First-principles data

- AlTiNS2 (C2/m): r2SCAN+rVV10 net moment 0.00 μB per atom
- MoCrAl4 (Pmmm): DFT-r2SCAN net moment 0.00 μB per atom
- TiMo4Co3 (R-3m): DFT-r2SCAN net moment 0.79 μB per atom
- Sc3Ni8Zn3Al2 (Pm-3m): DFT-r2SCAN net moment 0.00 μB per atom